Calculated properties

Sr3YS4 (space group Cmmm) was studied in r²SCAN+rVV10 (remark: metallic, and in good metals electrons carry most of the heat), where its Pugh's ductility index (B/G) equals 1.53, its longitudinal sound velocity v_L equals 5.55 km/s, its shear-wave speed c_s equals 3.28 km/s, its average sound velocity equals 3.63 km/s, its θ_D equals 369 K and its minimum phonon thermal conductivity equals 0.78 W/m·K. Cu2In2Te3S (space group C2) was studied in r²SCAN+rVV10, where its Pugh's ductility index (B/G) equals 2.50, its longitudinal sound velocity v_L equals 3.86 km/s, its shear-wave speed c_s equals 1.97 km/s, its average sound velocity equals 2.21 km/s, its θ_D equals 219 K and its minimum phonon thermal conductivity equals 0.48 W/m·K. NiCu6Au (space group P4/mmm, no. 123) was studied in DFT (r2SCAN) (remark: metallic, and in good metals electrons carry most of the heat), where its Pugh's ductility index (B/G) equals 2.85, its longitudinal sound velocity v_L equals 4.78 km/s, its shear-wave speed c_s equals 2.34 km/s, its average sound velocity equals 2.62 km/s, its θ_D equals 341 K and its minimum phonon thermal conductivity equals 1.0 W/m·K. LaVN3 (space group P1, no. 1) was studied in DFT (r2SCAN), where its Pugh's ductility index (B/G) equals 1.88, its longitudinal sound velocity v_L equals 6.10 km/s, its shear-wave speed c_s equals 3.41 km/s, its average sound velocity equals 3.79 km/s, its θ_D equals 482 K and its minimum phonon thermal conductivity equals 1.3 W/m·K. Within DFT (r2SCAN), EuPdSn (space group Pnma, no. 62) (remark: metallic, and in good metals electrons carry most of the heat) is found to have a Pugh's ductility index (B/G) of 2.83, a longitudinal sound velocity v_L of 3.50 km/s, a shear-wave speed c_s of 1.71 km/s, an average sound velocity of 1.92 km/s, a θ_D of 199 K and a minimum phonon thermal conductivity of 0.47 W/m·K. Within DFT (r2SCAN), MgRh3C (space group Pm-3m, no. 221) (remark: metallic, and in good metals electrons carry most of the heat) is found to have a Pugh's ductility index (B/G) of 2.11, a longitudinal sound velocity v_L of 6.39 km/s, a shear-wave speed c_s of 3.44 km/s, an average sound velocity of 3.84 km/s, a θ_D of 485 K and a minimum phonon thermal conductivity of 1.3 W/m·K. Within DFT (r2SCAN), Na2HTeSO5F3 (space group P21/c) is found to have a Pugh's ductility index (B/G) of 2.24, a longitudinal sound velocity v_L of 3.96 km/s, a shear-wave speed c_s of 2.09 km/s, an average sound velocity of 2.34 km/s, a θ_D of 300 K and a minimum phonon thermal conductivity of 0.84 W/m·K. Sr2EuMoO6 (space group P21/c) was studied in DFT (r2SCAN), where its Pugh's ductility index (B/G) equals 2.26, its longitudinal sound velocity v_L equals 5.83 km/s, its shear-wave speed c_s equals 3.08 km/s, its average sound velocity equals 3.44 km/s, its θ_D equals 421 K and its minimum phonon thermal conductivity equals 1.1 W/m·K. Y4GeSbTe2 (space group P2/m, no. 10) was studied in r²SCAN+rVV10 (remark: metallic, and in good metals electrons carry most of the heat), where its Pugh's ductility index (B/G) equals 1.57, its longitudinal sound velocity v_L equals 4.57 km/s, its shear-wave speed c_s equals 2.68 km/s, its average sound velocity equals 2.97 km/s, its θ_D equals 290 K and its minimum phonon thermal conductivity equals 0.59 W/m·K. Within DFT (r2SCAN), Sc2CuZn2 (space group C2/m, no. 12) (remark: metallic, and in good metals electrons carry most of the heat) is found to have a Pugh's ductility index (B/G) of 3.54, a longitudinal sound velocity v_L of 4.71 km/s, a shear-wave speed c_s of 2.14 km/s, an average sound velocity of 2.41 km/s, a θ_D of 276 K and a minimum phonon thermal conductivity of 0.74 W/m·K. Within DFT (r2SCAN), Y2RhPtGa4 (space group Amm2) (remark: metallic, and in good metals electrons carry most of the heat) is found to have a Pugh's ductility index (B/G) of 2.31, a longitudinal sound velocity v_L of 4.50 km/s, a shear-wave speed c_s of 2.36 km/s, an average sound velocity of 2.64 km/s, a θ_D of 298 K and a minimum phonon thermal conductivity of 0.74 W/m·K. hilgardite-type Eu2B5O9Br was studied in DFT (r2SCAN), where its Pugh's ductility index (B/G) equals 1.54, its longitudinal sound velocity v_L equals 5.62 km/s, its shear-wave speed c_s equals 3.31 km/s, its average sound velocity equals 3.67 km/s, its θ_D equals 471 K and its minimum phonon thermal conductivity equals 1.3 W/m·K.